monoclinic AcHO2 (No. 4)
functional: HISS
remark: doubtful
harmonic average of the effective mass of holes over crystal directions: 1.703 mₑ

hexagonal ZrNi6Si4 (No. 187), substitutional germanium on the silicon site (Ge(Si)) (6-fold site), 25% Ge-doped
functional: r²SCAN
remark: doubtful: the average over energy may be far from the value at the Fermi level itself, and can even change the other way
near-Fermi-level density of states (DOS, window half-width ≈ 0.4 eV): 0.485 states/eV per atom

Sr2Pt3Ga4Sn (P-4m2), neutral Pt vacancy (5-fold site), 30-atom cell
functional: r²SCAN
near-Fermi-level density of states (DOS, window half-width ≈ 0.4 eV): 0.433 states/eV per atom

TiNi4Cu (F-43m)
functional: r²SCAN
lattice parameter a: 6.527 Å

tetragonal IrCo5Ni (1 0 0) (No. 107), 5.1 Å slab
functional: HSE06
remark: doubtful: the cells may differ in a second way, such as a distortion that only some of them made, so their differences needn't come from the stated change
maximum site-projected spin moment: 2.283 μB

Al4Hf2ZrC6 (R3m), Si substituting for C (site 2 of 6), 1 in 24
functional: r²SCAN
near-Fermi-level density of states (DOS, window half-width ≈ 0.4 eV): 0.123 states/eV per atom

tetragonal HfFeGe (0 0 1) (No. 139), 6.6 Å slab
functional: PBEsol
WF: 3.18 eV

orthorhombic Ni2Cu2Al2In (No. 38)
functional: PBEsol
enthalpy of formation: -0.25 eV/atom